HSE06+D3(BJ) gives 1T-HfSe2 (-0.5% [0001] uniaxial strain) a calculated energy band gap of 1.16 eV. When unstrained HfSe2 (P-3m1) is measured, the band gap is 1.13 eV.